First-principles data

We ran DFT-PBE on Ge2NbZr (Immm) and found that its density of states within about 0.2 eV of the Fermi level is 0.458 states/eV per atom and its mean Fermi velocity is 5.717 10⁵ m/s.
When BrHg (I4/mmm) (-1.6% [100] uniaxial strain) is calculated with optB88-vdW, the hole mass (harmonic mean over directions) is 0.671 m_e.
We ran PBE+U on MnNaO2Rb (Cccm) and found that its lattice constant a is 9.690 Å, its lattice constant b is 10.16 Å and its lattice constant c is 6.982 Å.
We ran HSE06@PBE on jadeite (AlNaO6Si2) (C2/c) (biaxial ε_∥ = +0.75%, (001) plane) and found that its computed band gap is 7.34 eV.